Calculations on the reaction O-[C4H12NSi]* + Ru(acac)3 → O-Ru(acac)2* + [C4H12NSi]acac (Ru(acac)3 = tris(acetylacetonato)ruthenium) at a full inhibitor layer of bis(dimethylamino)dimethylsilane (bound by SiMe2(NMe2)2 + H* → SiC4H12N* + C2H7N; 0.7 per nm²) on methylated amorphous SiO2 (a model of SiOCH), with 2.8 Si-CH3 and 1.4 OH per nm² (1.45 nm² cell) with optB88-vdW//r2SCAN+rVV10 (remark: not checked against measurements; one patch of a glass that a learned potential made; the slab may have a lower form) yield a ΔE, separated reactants → adsorbed products of -0.35 eV and an overall reaction energy, separated reactants to separated products of 1.69 eV.